Computed values

Calculations on the antipolar o-phase (Pbca) of ZrO2 in which N replaces 3.12% of the host anions and charge-balancing vacancies take up 1.56% of the O sublattice (clamping: polar-phase (001) plane at 0% biaxial strain, orientation: lowest in energy for this phase, cell: Zr32O61N2) with GGA-PBEsol (remark: not checked against measurements) yield an energy relative to the polar Pca21 film of -7.3 meV per formula unit.

With HSE06 on r²SCAN+rVV10 geometries, we obtain for polar orthorhombic (Pca21) ZrO2 with Sc on 12.5% of the cation sites and compensating vacancies on 3.12% of the O sites (clamped to the polar phase's (111) plane at 0% biaxial strain, in its own lowest orientation, one quasi-random Zr28Sc4O62 cell) (remark: not checked against measurements; the polar phase is strongly distorted; the best-oriented polar phase is strongly distorted) an energy relative to the polar Pca21 film of 0.0 meV per formula unit.

Calculations on antipolar orthorhombic (Pbca) HfO2 with Ti on 6.25% of the cation sites (clamped to the polar phase's (001) plane at +2% biaxial strain, in its own lowest orientation, one quasi-random Hf30Ti2O64 cell) with r²SCAN+rVV10 (remark: not checked against measurements) yield an energy relative to the polar Pca21 film of -19.1 meV per formula unit.

With r²SCAN, we obtain for the P21/c monoclinic phase of Hf0.5Zr0.5O2 with Sc dopants at 12.5% of cation sites and charge-neutralizing O vacancies at 3.12% of sites (Hf14Zr14Sc4O62 SQS supercell, one configuration, matched to the polar phase's (001) plane at -2% biaxial strain, own lowest-energy orientation) (remark: not checked against measurements; the polar phase is strongly distorted) an energy relative to the polar Pca21 film of -28.9 meV per formula unit.

Calculations on Ti-substituted ZrO2 (monoclinic, P21/c) with a Ti cation fraction of 12.5% (Zr28Ti4O64 SQS supercell, one configuration, matched to the polar phase's (001) plane at -2% biaxial strain, own lowest-energy orientation) with HSE06 on r²SCAN+rVV10 geometries (remark: not checked against measurements) yield an energy relative to the polar Pca21 film of -56.4 meV per formula unit.

With r²SCAN, we obtain for antipolar o-HfO2 (Pbca) with 6.25% Sc cation substitution compensated by 1.56% vacancies on the O sublattice (Hf30Sc2O63 SQS supercell, one configuration, matched to the polar phase's (001) plane at +1% biaxial strain, own lowest-energy orientation) (remark: not checked against measurements) an energy relative to the polar Pca21 film of -15.3 meV per formula unit.

Calculations on polar o-HfO2 with 6.25% of the cations replaced by Mg and 3.12% of the O sites left vacant as compensation (Hf30Mg2O62 SQS supercell, one configuration, matched to the polar phase's (111) plane at -2% biaxial strain, own lowest-energy orientation) with r²SCAN (remark: not checked against measurements) yield an energy relative to the polar Pca21 film of 0.0 meV per formula unit.

With GGA-PBEsol, we obtain for orthorhombic antipolar HfO2 (space group No. 61, Pbca) containing titanium on 12.5% of its cation sites (Hf28Ti4O64 SQS supercell, one configuration, matched to the polar phase's (001) plane at -2% biaxial strain, own lowest-energy orientation) (remark: not checked against measurements) an energy relative to the polar Pca21 film of -36.9 meV per formula unit.

Calculations on polar orthorhombic (Pca21) Hf0.5Zr0.5O2 with Zn on 3.12% of the cation sites and compensating vacancies on 1.56% of the O sites (clamped to the polar phase's (111) plane at 0% biaxial strain, in its own lowest orientation, one quasi-random Zr16Hf15ZnO63 cell) with GGA-PBEsol (remark: not checked against measurements) yield an energy relative to the polar Pca21 film of 0.0 meV per formula unit.

With LDA, we obtain for tetragonal P42/nmc ZrO2 with Sn substituting 6.25% of the cations (Zr30Sn2O64 SQS supercell, one configuration, matched to the polar phase's (001) plane at 0% biaxial strain, own lowest-energy orientation) (remark: the same calculation in r2SCAN+rVV10 missed its lab check) an energy relative to the polar Pca21 film of 19.3 meV per formula unit.

Calculations on orthorhombic antipolar HfO2 (space group No. 61, Pbca) containing tin on 6.25% of its cation sites (Hf30Sn2O64 SQS supercell, one configuration, matched to the polar phase's (001) plane at -2% biaxial strain, own lowest-energy orientation) with LDA (remark: not checked against measurements) yield an energy relative to the polar Pca21 film of -47.3 meV per formula unit.

Calculations on the P21/c monoclinic phase of Hf0.5Zr0.5O2 with Y dopants at 12.5% of cation sites and charge-neutralizing O vacancies at 3.12% of sites (Hf14Zr14Y4O62 SQS supercell, one configuration, matched to the polar phase's (001) plane at -2% biaxial strain, own lowest-energy orientation) with HSE06 on r²SCAN+rVV10 geometries (remark: not checked against measurements) yield an energy relative to the polar Pca21 film of -19.9 meV per formula unit.